Calculated properties

GaAs(110) with OH on all top-layer Ga sites and H on all top-layer As sites, one per site, recoil ejection of AsH from the surface, kick along the outward normal to the group AsH as a whole, which has 3 As-Ga bonds to the surface and whose As lies 2.08 Å below the highest atom, 1.35 nm² cell at 0 K, one trajectory after a recoil of 8.669 eV by r²SCAN molecular dynamics → force pulling the AsH back (at 11.8 fs) 2.46 eV/Å, force pulling the AsH back (at 23.8 fs) 3.34 eV/Å, force pulling the AsH back (at 35.8 fs) 3.19 eV/Å, force pulling the AsH back (at 51.66 fs) 2.36 eV/Å, force pulling the AsH back (at 69.79 fs) 2.60 eV/Å, force pulling the AsH back (at 93.94 fs) 1.10 eV/Å